formula & symmetry & observed & functional & remark & formation energy [eV per atom] \\
\hline
HfThF$_8$ & No. 119 & - & DFT-r2SCAN & - & -4.19 \\
TaPt$_2$Ni & No. 119 & - & DFT (LDA) & - & -0.63 \\
InGaAlN$_3$ & No. 8 & - & DFT-r2SCAN & - & -0.75 \\
CdSiPAs & No. 24 & - & optB88-vdW & doubtful: it includes the strain energy of another functional's geometry & -0.14 \\
In$_2$GaBP$_4$ & No. 25 & - & optB88-vdW & doubtful: it includes the strain energy of another functional's geometry & -0.12 \\
BaAg2Se2 & I4/mmm & - & DFT-PBEsol & - & -0.88 \\
MgZnS2 & Pmc21 & - & PET-MAD-S 1.6 (machine-learned potential) & - & -1.34 \\
FeB-type ZrSi & - & formation enthalpy = -37 kcal/mol (FeB type, 298 K) & DFT (LDA) & - & -1.03 \\
BaMnSO & No. 11 & - & DFT-r2SCAN & - & -2.20 \\
Al$_6$PAs$_5$ & No. 21 & - & PET-MAD-S 1.6 (machine-learned potential) & - & -0.63 \\
Cs$_2$CaH$_2$F$_2$ & No. 139 & - & BEEF-vdW & - & -1.90 \\
Sr$_7$MgSi$_4$ & No. 215 & - & PET-OMat-S (machine-learned potential) & - & -0.29 \\
Mo$_5$Nb$_3$ & No. 123 & - & MS-PBEl & doubtful: it includes the strain energy of another functional's geometry & -0.12 \\
In$_2$Ga$_2$PSb$_3$ & No. 156 & - & r2SCAN+rVV10 & doubtful: it includes the strain energy of another functional's geometry & -0.20 \\
Sc$_3$Al$_2$AgSe$_8$ & No. 160 & - & MACE-MPA-0 (machine-learned potential) & - & -1.20 \\
Be$_5$SSe$_4$ & No. 160 & - & DFT-PBEsol & - & -0.86 \\